At the r2SCAN+rVV10 level, Ge3As2Te6 (R-3m) shows a theoretical density of 6.29 g/cc, an energy relative to the most stable decomposition products of 32 meV per atom and an atomisation energy per atom of 3.02 eV per atom. As measured, it has a density of 6.29 g/cm³ (trigonal, X-ray density).
At the r2SCAN+rVV10 level, InGaN2 (I-42d) shows a theoretical density of 6.67 g/cc, an energy relative to the most stable decomposition products of 31 meV per atom and an atomisation energy per atom of 4.22 eV per atom.
According to r2SCAN meta-GGA, Ca3SbBO3 (P63/mmc) has a theoretical density of 3.44 g/cc, an energy relative to the most stable decomposition products of -42 meV per atom and an atomisation energy per atom of 5.53 eV per atom.
According to r2SCAN+rVV10, BaCuBr3 (P21/c) has a theoretical density of 4.97 g/cc, an energy relative to the most stable decomposition products of 23 meV per atom and an atomisation energy per atom of 3.81 eV per atom.